1. IrCoCeB$_2$C [F222]: DFT (PBEsol) density of states within about 0.4 eV of the Fermi level 1.035 states/eV per atom, energy of mixing from CeIr2B2C and CeCo2B2C in the I4/mmm structure -22.51 meV/atom
2. Nb$_5$S$_4$ [I4/m], (1 0 1) surface, slab thickness = 12.5 Å: MS-B86bl density of states within about 0.2 eV of the Fermi level 0.546 states/eV per atom
3. AgBa$_2$ [I4/mmm], (1 1 0) surface, slab thickness = 11.5 Å: HSEsol+SOC work function 2.38 eV
4. Al$_4$CuNi$_2$ [R-3m]: rMS-RPBEl calculated band gap 0.00 eV
5. Ir$_3$Mn [I4/mmm], Fe$_{Mn}$, 1 of 8 replaced: r²SCAN+rVV10 density of states within about 0.4 eV of the Fermi level 0.802 states/eV per atom, spin polarisation near the Fermi level 1.81 %, net spin moment of the cell 0.345 μB, largest spin moment on one atom 3.546 μB
6. Al$_6$Ni [R-3], (10-11) surface, slab thickness = 13.8 Å: DFT (PBEsol) surface energy 1.16 J/m²
7. AlCuF$_6$ [R-3], (11-20) surface, slab thickness = 9.7 Å: LDA+U electron affinity 9.78 eV
8. Ag$_2$LaSi$_2$ [I4/mmm], (1 0 0) surface, slab thickness = 4.3 Å: r²SCAN+D3(BJ)+SOC surface energy 1.55 J/m²
9. ZnCa$_5$O$_6$ [C2/m], (0 1 0) surface, slab thickness = 5.0 Å: hybrid DFT (HSE06) ionization potential 3.64 eV
10. infinite-layer CuSrO$_2$ [P4/mmm], Li$_{Cu}$, 1 of 8 replaced: DFT (PBEsol) (remark: doubtful: the cells may be in different spin or electronic states, so their differences needn't come from the stated change) density of states within about 0.4 eV of the Fermi level 0.213 states/eV per atom
11. TaPtSe3Te [Cm], sheet, 1 layer: MS0 (remark: doubtful: it includes the strain energy of another functional's geometry) formation energy -0.44 eV per atom
12. Au$_2$RhY [I-4m2], (1 0 0) surface, slab thickness = 8.3 Å: DFT (r2SCAN) mean distance to the nearest neighbour 2.785 Å, distance between the film's outermost nuclei 6.491 Å, shortest distance between two atoms 2.712 Å
13. Cd3Hg2Te5 [Cm], As substituting for Te (site 2 of 5), 1 in 15: DFT (r2SCAN) (remark: doubtful) substitution energy 1.31 eV
14. TlCNS [Pbcm], (0 1 0) surface, slab thickness = 10.0 Å: DFT (r2SCAN) calculated smallest direct gap 2.744 eV
15. Ba$_2$SiS$_4$ [P2$_1$/m], V$_{S}^{×}$ (site 1 of 3), cell size N$_{atoms}$ = 28: vdW-DF-C09 calculated widest gap near the Fermi level 2.096 eV, calculated gap between filled and empty levels 2.096 eV
16. YCuSe2 [P3m1], (11-20) surface, 8.1 Å film: DFT (r2SCAN) surface energy 0.63 J/m²
17. NiLaGe$_2$ [Cmcm], (0 0 1) surface, slab thickness = 6.3 Å: r²SCAN+rVV10 surface energy 1.41 J/m²
18. AlScLa$_2$O$_6$ [P2$_1$/c], Ca$_{Sc}$, 1 of 4 replaced: HISS (remark: doubtful) net spin moment of the cell 1 μB
19. Ga$_2$ZnHf$_6$ [P-62m], Ga$_{Hf}^{×}$ (4-fold site), cell size N$_{atoms}$ = 27: mBEEF density of states within about 0.4 eV of the Fermi level 0.840 states/eV per atom
20. La3Bi2Te [P-3m1], neutral Te interstitial, 24-atom cell, from the pure elements: DFT (LDA) (remark: doubtful: it includes the strain energy of another functional's geometry) formation energy 0.85 eV
21. NiRuMo$_2$ [I4/mmm], (1 0 0) surface, slab thickness = 5.7 Å: hybrid DFT (HSE06) (remark: doubtful: it includes the strain energy of another functional's geometry) surface energy 3.21 J/m²
22. B$_4$PAsSb$_2$ [I-42m], V$_{Sb}^{×}$, cell size N$_{atoms}$ = 32: DFT (LDA) net spin moment of the cell 0.956 μB, largest spin moment on one atom 0.036 μB
23. Cs2ScTlI6 [R-3]: TPSS calculated widest gap near the Fermi level 2.457 eV, calculated gap between filled and empty levels 2.457 eV
24. Nb$_3$TaO$_{10}$ [P1], V$_{Nb}^{×}$ (site 2 of 3), cell size N$_{atoms}$ = 28: v2-sregTM calculated widest gap near the Fermi level 2.025 eV, calculated gap between filled and empty levels 2.025 eV
25. Cr2Pd2Ag3Au [Fmmm]: SevenNet-l3i5 (machine-learned potential) (remark: doubtful: it relaxed to a cell whose proportions differ from the given one's by over 8%) transverse speed of sound in a polycrystal 1.907 km/s, elastic Debye temperature 249.2 K
26. MoV$_2$O$_6$ [P4$_2$/mnm]: vdW-DF-cx density of states within about 0.4 eV of the Fermi level 0.609 states/eV per atom
27. AlIn$_2$P$_3$ [Cmc2$_1$], (1 1 0) surface, slab thickness = 8.0 Å: r²SCAN+rVV10 calculated smallest direct gap 2.143 eV
28. Sn$_4$CdSe$_5$ [I4], V$_{Se}^{×}$ (next to 1 Cd and 5 Sn), cell size N$_{atoms}$ = 30: DFT (PBEsol) mean outward shift of the defect site's first shell of neighbours -0.282 Å, largest shift of a host atom 1.644 Å
29. TiV3 [P4/nmm]: DFT (PBEsol) density of states within about 0.2 eV of the Fermi level 1.728 states/eV per atom, shear modulus (Hill average) 23.97 GPa, Young's modulus (Hill average) 68.56 GPa, elastic constant C11 252.2 GPa, elastic constant C12 120.0 GPa, elastic constant C13 129.3 GPa
30. PbCdBr2I2 [C2/m], neutral Br-on-I antisite, 36-atom cell: HSE06+D3(BJ) calculated widest gap near the Fermi level 3.374 eV, calculated gap between filled and empty levels 3.374 eV
31. ZrHfY$_2$N$_4$ [P2/m], Hf$_{Zr}^{×}$, cell size N$_{atoms}$ = 64: TM (remark: doubtful) density of states within about 0.4 eV of the Fermi level 0.266 states/eV per atom
32. SrLaCuTe3 [P21/m]: hybrid DFT (HSE06) lattice constant a 9.412 Å, lattice constant b 4.445 Å, lattice constant c 9.793 Å, density 5.569 g/cm³, mean distance to the nearest neighbour 2.968 Å, β of the conventional cell 101.7 °